Calculated properties

crystal, space group, case, functional, remark, result
Sr2CoPdN, "P4/mmm, tetragonal", -, DFT-LDA, -, electronic DOS in a window of about ±0.4 eV centered on the Fermi energy 0.497 states/eV per atom
LiPoO2Br(010), "P21/m, monoclinic", t_film = 8.2 Å, HSE, -, calculated minimum direct band gap 3.866 eV
Mg3Pt12Ge, "P4/mmm, tetragonal", "neutral Mg on the Pt site (MgPt) (site 3 of 5), supercell of 32 atoms", HISS, -, electronic DOS in a window of about ±0.4 eV centered on the Fermi energy 0.474 states/eV per atom
Heusler FeCo2Ge, Fm-3m, "As substituting for Fe, 1 in 8", PBEsol+DMFT, -, maximum PM-phase persistent d-shell moment 2.573 Bohr magnetons; maximum equal-time d-shell moment 2.758 Bohr magnetons
TiCo(010), "Pnma, orthorhombic", t_film = 12.2 Å, SOGGA, -, electronic DOS in a window of about ±0.2 eV centered on the Fermi energy 0.832 states/eV per atom
Cd3S2Te, Fdd2, -, SG4, -, calculated largest spacing between adjacent energy levels near the Fermi level 0.700 eV; calculated occupied-unoccupied gap 0.700 eV
Ti4MoBi, "C2/m, monoclinic", -, r²SCAN, -, a 10.21 Å; unit-cell edge length b 3.462 Å; unit cell dimension c 6.359 Å
In3P2As(010), "Cc, monoclinic", t_film = 12.6 Å, MVS, -, ionization potential 5.68 eV
Pt2CuAl, "P4/mmm, tetragonal", "Ni-for-Al substitution (NiAl), 1 out of 8", r²SCAN, -, substitution energy 2.50 eV
In3AlSbP2As, "Ima2, orthorhombic", -, PET-OMAD-S+D3(BJ) (machine-learned potential), -, "GH 25.71 GPa; Young's modulus E in the Hill approximation 67.84 GPa; highest phonon frequency at q = 0 for the cell used in the calculation 373.6 cm^-1; energy relative to the composition-weighted average of In3AlP3As and In3AlSb3As in their Amm2 forms 27.64 meV per atom; polycrystalline Poisson's ratio ν (Hill average) 0.319; theoretical Vickers hardness (Hv, empirical model) 3.882 GPa"
BaMn2Bi2(100), "I4/mmm, tetragonal", t_film = 9.1 Å, HSE12, not the ground state; doubtful, WF 3.58 eV
K2CaSn2S4(010), "C2/m, monoclinic", t_film = 8.1 Å, r2SCAN+rVV10, -, calculated bandgap 1.46 eV
MgZr3O, "Pm-3m, cubic", "N-for-O substitution (NO), 1 out of 8", r²SCAN, -, substitution energy 1.38 eV
YHfSb, "P4/nmm, tetragonal", -, DFT-LDA, without LO-TO splitting, maximum zone-center phonon frequency (no LO-TO splitting) 189 cm^-1
ScPd4Au5(001), "P-1, triclinic", t_film = 6.1 Å, N12, -, electronic DOS in a window of about ±0.2 eV centered on the Fermi energy 0.324 states/eV per atom
PrNi4Cd, "F-43m, cubic", -, r²SCAN, -, electronic DOS in a window of about ±0.4 eV centered on the Fermi energy 1.168 states/eV per atom; spin polarization near EF 68.35 %; largest on-site spin moment 1.934 Bohr magnetons